Simulation summary

We ran DFT (r2SCAN) on Sr2Ni3PdSn4 (space group P-4m2, no. 115) and found that its ratio of absorption cross-section to particle volume for a small sphere suspended in water at wavelengths of 400 to 700 nm is 29 μm²/μm³ and its ratio of absorption cross-section to particle volume for a small sphere suspended in water at wavelengths of 700 to 1350 nm is 5.9 μm²/μm³. When CoRh2 (space group P4/nmm, no. 129) is calculated with DFT (r2SCAN), the ratio of absorption cross-section to particle volume for a small sphere suspended in water at wavelengths of 400 to 700 nm is 8.2 μm²/μm³ and the ratio of absorption cross-section to particle volume for a small sphere suspended in water at wavelengths of 700 to 1350 nm is 1.9 μm²/μm³. When Hf2InB2 (space group Cmmm) is calculated with DFT (r2SCAN), the ratio of absorption cross-section to particle volume for a small sphere suspended in water at wavelengths of 400 to 700 nm is 11 μm²/μm³ and the ratio of absorption cross-section to particle volume for a small sphere suspended in water at wavelengths of 700 to 1350 nm is 5.5 μm²/μm³. We ran DFT (r2SCAN) on Mg2Zn3Ga2 (space group C2/m, no. 12) and found that its ratio of absorption cross-section to particle volume for a small sphere suspended in water at wavelengths of 400 to 700 nm is 6.8 μm²/μm³ and its ratio of absorption cross-section to particle volume for a small sphere suspended in water at wavelengths of 700 to 1350 nm is 3.0 μm²/μm³.